First-principles data

## tetragonal Al3Fe4Mn (No. 123), -2% uniaxial strain along [001]
DFT (PBEsol) results
remark: doubtful: the run may have ended in a false, metastable or unconverged electronic or spin state
electronic density of states near the Fermi level (within about 0.2 eV): 1.163 states/eV per atom
near-EF spin polarization: 17.94 %
magnetocrystalline anisotropy energy (MAE, easy axis positive): 0.005 meV per atom
Ku: 0.073 MJ/m³
orbital moment m_orb of the most strongly magnetic element: 0.015 Bohr magnetons

## orthorhombic NiSi3Ta (No. 65), on the lattice of HfNiSi3
DFT (PBEsol) results
electronic density of states near the Fermi level (within about 0.2 eV): 0.485 states/eV per atom

## orthorhombic Ag4Li (No. 71)
HSE12 results
electronic density of states near the Fermi level (within about 0.2 eV): 0.215 states/eV per atom

## trigonal CaLa2Se3 (No. 164)
SCAN results
electronic density of states near the Fermi level (within about 0.2 eV): 0.398 states/eV per atom

## rhombohedral Co5FePd (No. 160), -0.8% uniaxial strain along [11-20]
DFT (PBEsol) results
electronic density of states near the Fermi level (within about 0.2 eV): 1.070 states/eV per atom
near-EF spin polarization: -64.80 %
maximum site-projected spin moment: 2.441 Bohr magnetons
strain energy: 0.616 meV per atom
stress along the uniaxial loading direction (positive for tension): -2.199 GPa

## Co4PtPd2Ni3 (P4mm)
DFT-LDA results
electronic density of states near the Fermi level (within about 0.2 eV): 1.375 states/eV per atom
near-EF spin polarization: -68.58 %
maximum site-projected spin moment: 1.755 Bohr magnetons

## tetragonal MnV4 (No. 87)
HSE06 hybrid DFT results
electronic density of states near the Fermi level (within about 0.2 eV): 0.764 states/eV per atom

## Au6InAl (P4/mmm), on the lattice of Pt6InAl
r2SCAN meta-GGA results
electronic density of states near the Fermi level (within about 0.2 eV): 0.271 states/eV per atom